Calculated properties

r2SCAN+rVV10 predicts that tetragonal Zn2SbI (P-4m2, no. 115) has an electron density-of-states effective mass of 0.19 m₀, a m*e along the lightest axis of 0.16 m₀, an effective electron mass mn* in the direction of largest mass of 0.28 m₀, an energy separation to the next conduction band at the CBM of 0.89 eV, a m*_DOS,h of 2.04 m₀ and a smallest principal effective mass of holes of 0.41 m₀.
r²SCAN gives tetragonal Ag2MgGeSe4 (I-42m, no. 121) an electron density-of-states effective mass of 0.129 m₀, a m*e along the lightest axis of 0.128 m₀, an effective electron mass mn* in the direction of largest mass of 0.169 m₀, an energy separation to the next conduction band at the CBM of 2.10 eV, a m*_DOS,h of 1.80 m₀ and a smallest principal effective mass of holes of 0.852 m₀.
r²SCAN predicts that Sb2OS2 (P21/m) has an electron density-of-states effective mass of 0.95 m₀, a m*e along the lightest axis of 0.22 m₀, an effective electron mass mn* in the direction of largest mass of 4.42 m₀, an energy separation to the next conduction band at the CBM of 0.00 eV, a m*_DOS,h of 0.58 m₀ and a smallest principal effective mass of holes of 0.06 m₀.
r²SCAN gives orthorhombic Zn2GeO4 (Pbam, no. 55) an electron density-of-states effective mass of 0.235 m₀, a m*e along the lightest axis of 0.238 m₀, an effective electron mass mn* in the direction of largest mass of 0.245 m₀, an energy separation to the next conduction band at the CBM of 2.58 eV, a m*_DOS,h of 4.736 m₀ and a smallest principal effective mass of holes of 1.259 m₀.
r2SCAN+rVV10 gives tetragonal Sr2ZnO2Br2 (I4/mmm, no. 139) an electron density-of-states effective mass of 0.40 m₀, a m*e along the lightest axis of 0.32 m₀, an effective electron mass mn* in the direction of largest mass of 0.73 m₀, an energy separation to the next conduction band at the CBM of 1.39 eV, a m*_DOS,h of 1.87 m₀ and a smallest principal effective mass of holes of 0.49 m₀.
r²SCAN gives cubic MgMn3S4 (Pm-3m, no. 221) an electron density-of-states effective mass of 3.08 m₀, a m*e along the lightest axis of 1.68 m₀, an effective electron mass mn* in the direction of largest mass of 1.68 m₀, an energy separation to the next conduction band at the CBM of 0.00 eV, a m*_DOS,h of 1.17 m₀ and a smallest principal effective mass of holes of 0.55 m₀.
r²SCAN gives gamma-In2S3 (P-3m1) an electron density-of-states effective mass of 0.70 m₀, a m*e along the lightest axis of 0.28 m₀, an effective electron mass mn* in the direction of largest mass of 0.41 m₀, an energy separation to the next conduction band at the CBM of 3.17 eV, a valence-band density-of-states effective mass in r2SCAN of 6.02 m₀ and a smallest principal effective mass of holes of 0.41 m₀.
r²SCAN predicts that hexagonal NaTaO2 (P63/mmc, no. 194) has an electron density-of-states effective mass of 4.15 m₀, a m*e along the lightest axis of 0.80 m₀, an effective electron mass mn* in the direction of largest mass of 2.04 m₀, an energy separation to the next conduction band at the CBM of 0.50 eV, a m*_DOS,h of 0.71 m₀ and a smallest principal effective mass of holes of 0.63 m₀.